WC run on CoNiPtCu₃ [P3m1], 2 + 2 superlattice finished: magnetic moment = 0.17 Bohr magnetons per atom